Calculated properties

At the DFT-LDA level, ScTa (P4/mmm) shows a calculated band gap of 0.00 eV. At the PET-OMat-S+D3(BJ) (machine-learned potential) level, LaAgSe<sub>2</sub> (P2<sub>1</sub>2<sub>1</sub>2<sub>1</sub>) shows a lowest ω<sub>opt</sub>(Γ) (< 0 if imaginary) of 29.28 cm-1.